First-principles data

formula, space group, case, method, remark, result
ZrSiO4, I41/amd, N on O's site next to P on Si's site, HSE06 hybrid DFT, shallow levels aren't counted, lowest stable charge state -2 e
Sc4Ir3Zn intermetallic, "R-3m, #166", "(10-11) surface plane, top layer Sc, then Ir, Sc, Ir, Sc and Ir", r2SCAN meta-GGA, -, work function Φ 3.06 eV